O at the asymmetric 61.9° grain boundary (1 -5 5)/(-7 -1 1) (Σ17) in bcc Mo, lowest arrangement found, 2.82 solute atoms per nm²; PBEsol (remark: not checked against measurements; the solute changed the boundary's structure; a lower structure may exist); mean solute segregation energy relative to the most stable bulk Mo site (negative for binding) -2.55 eV